Calculated properties

Q: What does HSE06 on r²SCAN geometries give for an H atom (neighbours Ga at 1.53 Å (which has 3 O), In at 2.31 Å (6 O); nearest O at 2.46 and 2.47 Å) at an O vacancy with one H 4.1 Å away (charge -1; as H on metal; the missing O was bonded to 1 In and 2 Ga; the metals nearest to the vacant site are In at 1.6 Å, In at 1.6 Å, In at 2.9 Å, In at 3.2 Å and Ga at 3.5 Å) in amorphous In-Ga-O with In:Ga = 2:1 (remark: such values missed their lab check, which had only other elements; a learned potential made the glass; metals trap two of the electrons, and in HSE06 such forms are almost never as stable as charge +1)?
A: The quadrupolar coupling C_Q(²H) is 0.088 MHz and the asymmetry parameter of the nuclear quadrupole interaction is 0.20.

Q: What does DD-RSH-CAM give for Er on Sn's site in Zn2SnO4 [P4122] (remark: a charge may not be stable; the carriers may be the host's own; the host's gap may be too wide; this method missed its lab check; 4f levels left out)?
A: The transition level ε(0/1+) measured from the VBM is 1.87 eV and the transition level ε(0/1+) measured down from the CBM is 2.91 eV.

Task: estimate the r2SCAN result for a Zn atom (bonded to 3 O; to 4 O without the defect; 1.79 Å from the defect) at an O vacancy (charge +2; the missing O was bonded to 1 Ga and 2 Zn; nearest metals Zn at 1.8 Å, Zn at 1.8 Å, Ga at 2.9 Å, Zn at 3.1 Å and Zn at 3.5 Å) in amorphous Ga-Zn-O with Ga:Zn = 1:5 (remark: such values missed their lab check; a learned potential made the glass).
Answer: C_Q (e²qQ/h) of ⁶⁷Zn 57.3 MHz and asymmetry parameter of the nuclear quadrupole interaction 0.20

Q: What does rev-vdW-DF2//r²SCAN+rVV10 give for the removal of one surface atom as CF(g) on diamond(111), with one H on each top C atom, after replacing 18.3 H per nm² by F (0.88 nm² cell) (remark: not checked against measurements; an upper bound)?
A: The removal energy of the most easily removed site found, with surface species providing any ligands is 9.06 eV.

Task: estimate the optB88-vdW//rev-vdW-DF2 result for the reaction CoCl2* → CoCl* + Cl* on Co/Si-terminated CoSi(100) precovered with 6.8 CH3 per nm² (1.17 nm² cell) (remark: the same calculation in rev-vdW-DF2 missed its lab check on clean surfaces' barriers; the layer rearranges into a higher form than its reference, and a lower one may exist; the barrier may be too high, as the path starts above the reactants' lowest state).
Answer: Ea from the adsorbed reactant 0.73 eV and Ea,rev (from separately adsorbed products) 0.86 eV

Q: What does HSE06 ΔSCF give for an Al atom (bonded to 4 O at 1.80 to 1.98 Å and 1 Al at 2.71 Å; 1.5 Å from the defect's centre; 1.5 Å into the amorphous Al2O3 from the interface at the C face (000-1) of 4H-SiC) at an O vacancy (charge 0; 2.1 Å into the amorphous Al2O3 from the interface at the C face (000-1) of 4H-SiC) in a stack of Al2O3 on 4H-SiC(0001) (remark: atoms' shifts narrowly missed their lab check; one small model of the interface; the frozen core made Al's shifts 12% off in test molecules)?
A: The Al 2p core-level shift relative to the same atom in the defect-free structure is -0.91 eV.

Q: What does ωB97M-V/C-PCM//B3LYP-D4 give for the cleavage of the Si–O bond in the Zr silicate model cluster SiF3-OZr(OH)3 by aqueous HF in the presence of H3O⁺ (3 further explicit waters, etchant at 1 mol/L, its parts already together, associative path) (remark: this method missed its lab check; includes the metal's uptake of water; the metal may hold too few waters; forms with a further bridge, which can be much lower, were left out)?
A: The Gibbs free energy of the third intermediate (adduct) relative to the separated reactants at 25 °C is -81.2 kJ/mol, the TS4 free energy referenced to the infinitely separated reactants (Si–O bond rupture and H transfer, 25 °C) is -57.7 kJ/mol and the ΔG of the product complex vs. separated reactants (25 °C) is -76.4 kJ/mol.

Q: What does r²SCAN on HSE06 geometries give for a substitutional hafnium impurity at the aluminum site adjacent to a substitutional chlorine impurity at the oxygen site (Hf_Al–Cl_O) in α-alumina (charge +1, spin 1/2, about C1 symmetry)?
A: The total net spin on aluminum atoms is 0.05 electrons, the total net spin on chlorine atoms is 0.07 electrons, the total net spin on hafnium atoms is 0.62 electrons and the total net spin on oxygen atoms is 0.26 electrons.

Task: estimate the r2SCAN result for the oxygen interstitial adjacent to a vacancy on the silicon sublattice (O_i–V_Si) in zinc-blende Si0.5Ge0.5 (an ordered alloy, net spin 0 μB at charge 0 and 1 μB at charge -1) (remark: the same atoms are lower as another defect; such values missed their lab check).
Answer: relaxation energy in charge state 0, from the equilibrium geometry of charge state -1 0.08 eV, S (q = 0, from the q = -1 geometry) 5.7, energy of the effective phonon mode at charge 0, 1D configuration coordinate for the 0/-1 transition 14 meV, relaxation energy in charge state -1, from the equilibrium geometry of charge state 0 0.09 eV, S (q = -1, from the q = 0 geometry) 6.3 and energy of the effective phonon mode at charge -1, 1D configuration coordinate for the 0/-1 transition 14 meV

Q: What does DLPNO-CCSD(T)/CBS//B3LYP-D4 plus ωB97M-V/SMD solvation with no outer waters give for the aqueous equilibrium [Ge(OH)5]⁻ + C6H6O3 ⇌ [Ge(C6H5O3)(OH)4]⁻ + H2O (ligand, in any protonation state: maltolate) (remark: not checked against measurements, and ωB97M-V/SMD's mean absolute error on binding constants is 9.3 log units)?
A: The log K value for the reaction at 25 °C is 1.4.

Task: estimate the RPBE//r²SCAN+rVV10 result for the etch step (*Ge)2GeBr2 + Br(g) → (*Ge)GeBr3 + *Ge• (Br• breaking the Ge-Ge back bond; once the site has reacted with 1 Br2) on Ge(100)-(2×1), with one Br on each dimer atom (1.28 nm² cell) (remark: r2SCAN+rVV10 missed its lab check on barriers; includes the strain of a crowded layer; its electronic state is in doubt; one ligand starts as a bridge to another atom; other bonds change too; semilocal DFT tends to lower or remove radicals' barriers; without the halogen atom's spin-orbit coupling).
Answer: energy of the TS referenced to the separated reactants 0.43 eV

Q: What does PBEsol ΔSCF on r²SCAN+rVV10 geometries give for a Si atom (in C8H20N2Si; bonded to 2 N, and to O and Ru of the surface) of reacted SiH2(NHtBu)2 (split into C8H20N2Si (on O and Ru) and 2 × H (on Ru)) on Ru(0001), with a quarter layer of O in hcp hollows (2×2) (coverage 0.57 per nm²) (remark: not checked against measurements; other products may be lower)?
A: The core-level Si 2p3/2 binding-energy shift (relative to Si bonded to 2 H and 2 N in gaseous SiH2(NHtBu)2, after adding the adsorbate-free surface's work function) is -0.40 eV.

Q: What does r²SCAN+rVV10 give for SiMe3Cl adsorbed on bare amorphous HfO2 (coverage 0.84 per nm², intact) (remark: one small patch, and a learned potential made the glass; at best metastable, as a reacted form is lower in r2SCAN+rVV10)?
A: The shortest bond from adsorbate Cl to surface Hf is 2.67 Å, the maximum adsorption-induced Si–Cl bond length change is 0.089 Å and the maximum adsorption-induced Si–C bond length change is -0.015 Å.

Task: estimate the PBE0-D3(BJ)/SMD//B3LYP-D4 result for the oxidation of the silicon model compound SiH(SiH3)2–H at the Si–H bond with HO2⁻ in water (no further explicit waters, etchant at 1 mol/L, multistep oxidation) (remark: this method missed its lab check; with so few waters the barrier may be far off).
Answer: largest free energy barrier at 25 °C measured from the reactants or any preceding minimum 41.9 kJ/mol and log10 of the pseudo-first-order Eyring rate constant per bond in s⁻¹ at 25 °C and 1 mol/L etchant 5.4

Task: estimate the r²SCAN+rVV10 on rev-vdW-DF2 geometries result for an ordered monolayer of the thiol C10H5F17S (R-SH → RS* + ½ H2, R = 1H,1H,2H,2H-perfluorodecyl) on clean Rh(111) (2.3 molecules per nm², 1 per cell) (remark: this kind of calculation missed its lab check; such changes were mostly too negative).
Answer: overlayer-induced change in work function ΔW -0.19 eV

Task: estimate the r2SCAN result for a suspended 1.54 nm diameter [001]-oriented nanowire of HfSi2 (hafnium disilicide) [Cmcm] (42 atoms per repeat, as Hf14Si28, 300 K, current along the wire) (remark: not checked against measurements; partly reconstructed from the ideal cut).
Answer: ballistic conductance at E − EF = -0.2 eV 8.60 G₀, ballistic conductance at E − EF = -0.1 eV 6.88 G₀, ballistic conductance at E − EF = +0.1 eV 5.14 G₀ and ballistic conductance at E − EF = +0.2 eV 5.07 G₀